{"formula": "tetragonal Cu2AgPTe4", "sg": "I-42m, No. 121", "xc": "N12", "elastic stiffness c44 [GPa]": 28.53, "VRH Poisson's ratio": 0.329, "polycrystalline longitudinal sound velocity [km/s]": 3.633, "speed of sound (shear waves, polycrystal) [km/s]": 1.835, "elastic-constant Debye temperature T_D [K]": 205.4}
{"formula": "triclinic CuGe2O5", "sg": "P-1, No. 2", "xc": "r²SCAN", "average volume per atom [A^3/atom]": 10}
{"formula": "rhombohedral aluminum carbide", "case": "+2.25% shear strain between [0001] and [11-20]", "xc": "r²SCAN", "directionally averaged hole effective mass (harmonic mean) [m_e]": 0.745, "elastic strain energy [meV/atom]": 2.094, "shear stress [GPa]": 2.620}
{"formula": "tetragonal barium iron tantalate", "sg": "P4/mmm, No. 123", "case": "P4/mmm order with 33% unlike pairs", "xc": "PET-OMat-S (machine-learned potential)", "average volume per atom [A^3/atom]": 14}
{"formula": "cubic Cu2Pd6B", "sg": "Fm-3m, No. 225", "xc": "GGA-PBEsol", "remark": "doubtful: two programs disagree under PBEsol", "index of refraction n for 193 nm light": 1.539}
{"formula": "NbV2Sb", "sg": "Ama2", "xc": "MS1", "electronic DOS in a window of about ±0.2 eV centered on the Fermi energy [states/eV per atom]": 0.491}
{"formula": "rhombohedral In4Ca3O9", "sg": "R32, No. 155", "xc": "HSE06", "theoretical lowest direct bandgap [eV]": 3.151}
{"formula": "tetragonal C5H5NO", "sg": "P41212, No. 92", "case": "at 6 GPa", "xc": "HSE06+D3", "(V − V_0)/V_0 [%]": -20.66}